Calculated properties

With MACE-MPA-0 (machine-learned potential), we obtain for the (010) surface of BaBi2O6 (Fddd) (8.1 Å film) a surface energy of 0.61 J/m^2.
With HSE06, we obtain for BaLa2Co(11-20) surface (P-3m1, no. 164) (8.1 Å thick layer) (remark: doubtful: it includes the strain energy of another functional's geometry) a surface energy of 0.64 J/m^2.